DFT results

When Sr₂Ba₃Ge₂N₆ in C2/c, #15 (gap: G0W0, wavelength: 193, period: 100, width: 30, height: 150) is calculated with r²SCAN with the gap of G0W0 from r²SCAN, with independent particles, the film refractive index at 193 nm is 2.22 and the film extinction coefficient at 193 nm is 1.19.
We ran HSE06 on Y₂AsN in R3̄m, #166 and found that its calculated band-gap energy is 0.00 eV.
When Ti₂ScNaO₆ in R3, #146 is calculated with PBE0, the formation energy is -3.17 eV atom⁻¹.
We ran r²SCAN+U on Al₄FeLiO₈ in F4̄3m, #216 and found that its formation energy is -2.98 eV atom⁻¹.
We ran HSE06 on TaDyN₂Se in P3m1, #156 (remark: 4f levels left out) and found that its calculated min. direct gap is 2.52 eV.
We ran r²SCAN+rVV10, from the optical spectrum on Ge5AsTe4 in I4/mmm and found that its intraband plasma energy ħω_p is 4.84 eV.
When AlTi₂C in R3̄m, #166 (spin-orbit: if heavy) is calculated with r2SCAN, the lowest principal value of ρe-ph at 300 K from r2SCAN with any correction for spin-orbit interaction is 10.64 μΩ·cm, the maximum-to-minimum directional resistivity ratio from r2SCAN with any spin-orbit coupling correction is 4.81, the electron-phonon resistivity at 77 K in the Ziman approximation is 1.05 μΩ·cm, the r2SCAN phonon-limited temperature coefficient of resistivity α at 300 K with any correction for spin-orbit coupling is 0.441 % per K, the Drude momentum relaxation time of electrons at 300 K in r2SCAN, with any spin-orbit coupling correction included is 24.3 fs and the ħω_p (r2SCAN, incl. any SOC correction) is 3.74 eV.
When NiZnSe₂ in Pmm2, #25 is calculated with r2SCAN, the compression modulus is 59 GPa.
We ran r2SCAN on LuZrCo4 in F-43m and found that its atomic volume is 14.2 Å³ per atom.
When Fe3GaGeTe3 in P-3m1 (double counting: fixed, bands: r2scan, kelvin: 600, wavelength: 5000) is calculated with r²SCAN+DMFT at 600 K with no U on the anions and a fixed double counting, the energy gap of the paramagnetic phase in the DMFT optical-response calculation is 0.0 eV, the reflectivity at 5000 nm (DMFT) is 69 %, the α(5000 nm) from DMFT is 15.2 per μm, the DMFT optical spectral weight below 0.5 eV relative to band theory is 69 %, the DMFT solar absorptance of a flat surface is 60 % and the visible light transmittance of a 10 nm metal film (DMFT) is 42 %.
We ran phonons alone in r²SCAN, at 300 K on CuNiDySi₂ in I4̄m2, #119 and found that its r2SCAN electron mean free path at 300 K is 11.1 nm.
When Na2TlBi in Fm-3m is calculated with HSE06, the calculated min. direct gap is 0.43 eV.